First-principles data

Compound; System; Theory; Remark; Result
zincite (zinc monoxide); Bi replacing Zn, charge +1, no free-carrier scattering, 1e20 defects/cm³, averaged over directions; r2SCAN + T-matrix and Boltzmann transport; "this method missed its lab check on dopants that give free carriers; the defect's scattering is probably a little low"; κ_lat at 300 K with the defect modeled as a pure force-constant perturbation 27.5 W/mK
β-phase Ga2O3 (C2/m) doped on O sites to F/(F + O) = 1.67 at.% (9.5×10²⁰ F atoms/cm³); periodic array of neutral dopants, site beside 3 Ga (1 of them tetrahedral), at the undoped r2SCAN lattice, site symmetry m; r²SCAN; "not checked against measurements; another form is close in energy, and other methods may prefer it"; "mean nearest-neighbour distance of fluorine 2.091 Å; shortest distance from F to an atom in its first coordination shell 1.933 Å; longest F nearest-neighbor bond length 2.170 Å; shift of F away from its nominal lattice site 0.11 Å; average nearest-neighbor distance of the replaced atom in the undoped crystal 1.909 Å; mean lattice strain Δa/a on cell relaxation 0.244 %"
Cu(111) (clean surface); "bis(ethylcyclopentadienyl)ruthenium adsorbed on a full inhibitor layer of pyrrole (bound by pyrrole → C4H4N* + ½ H2; 4.0 per nm²), 1.48 nm² cell, gas at 10 Pa"; transition-state theory on r2SCAN+rVV10; "not checked against measurements; with estimated vibrations"; log10 θ_mol,eq (fractional, non-reactive) at 250 °C -5.4
gas-phase negative ion formation via e⁻ + AlH2 → AlH⁻ + H; -; PBE0-D3(BJ)//ωB97X-D3(BJ); not checked against measurements; Eth (thermochemical, 0 K) 1.78 eV